First-principles data

1. Sc2GeS4 (Pnma): r2SCAN net moment 0.00 μB/atom
2. NaLa3SiS3 (I4132): r2SCAN net moment 0.00 μB/atom